| crystal | space group | system | functional | remark | net magnetization [μB/atom] |
|---|---|---|---|---|---|
| Pd2Ni | C2/m | - | MS1 | - | 0.51 |
| monoclinic VSiO3 | C2/c | (001) surface plane, 7.4 Å thick | r2SCAN+D3(BJ)-ATM | not the ground state | 0.47 |
| CoRuAg3Cu3 | P2/m | - | HSE12 | - | 0.39 |
| tetragonal CrPdO4 | I41md | (100) surface plane, 9.5 Å thick | HSE | - | 0.22 |
| orthorhombic Co3Si | Cmcm | (010) surface plane, 11.0 Å thick | BEEF-vdW | - | 0.81 |
| triclinic CuAgNi6 | P-1 | - | HSE | - | 0.67 |
| monoclinic Ni5Co2Fe5 | C2/m | - | BEEF-vdW | - | 1.61 |
| monoclinic V2ZrTe6 | C2/m | - | rVV10 | - | 0.31 |
| ZnMn2C | - | (11-20) film, ca. 8 Å thick, in the ordered crystal's own setting | HSE | - | 1.46 |
| MgY2CoO6 | R-3 | (11-20) surface, 10.8 Å film | r²SCAN | - | 0.20 |
| TaTiO4 | - | (010) film, ca. 11 Å thick, in the ordered crystal's own setting, outermost O sites occupied by Se | HSE | - | 0.17 |
| orthorhombic In4PdCe | Cmcm | (110) surface plane, 4.4 Å thick | PBEsol+D3(BJ) | - | 0.18 |
| trigonal PdIrBaO6 | P312 | (11-20) surface plane, 10.5 Å thick | HSE | - | 0.00 |
| orthorhombic AlVF5 | Immm | - | PBEsol+U | - | 0.43 |
| monoclinic MnTiO4 | P2/c | (001) surface plane, 4.9 Å thick | PBEsol+U | not the ground state | 0.50 |
| Ba2VSeS3 | P21 | - | HSE | - | 0.14 |
| orthorhombic PtCo4Ir2 | Imm2 | (100) surface plane, 6.5 Å thick | GGA-PBEsol | doubtful | 1.04 |
| CuNiTe | - | (001) film, ca. 12 Å thick, in the ordered crystal's own setting, outermost Cu sites occupied by Fe | MS-PBEl | - | 0.57 |
| CrTi2Te4 | C2/m | - | HSE | doubtful | 0.28 |
| monoclinic CrRbI3 | C2/m | (100) surface plane, 6.8 Å thick | HSE | - | 0.80 |
| orthorhombic NiEr2BaO5 | Immm | - | r²SCAN | - | 0.89 |
| tetragonal TiCrCN | P4mm | - | HSEsol | - | 0.62 |
| NiIr3 | - | (100) film, thickness ≈ 8 Å, Pt substituted for the outermost Ir | HSE | - | 0.37 |
| rhombohedral NdRbO2 | R-3m | - | GGA-PBEsol | - | 0.75 |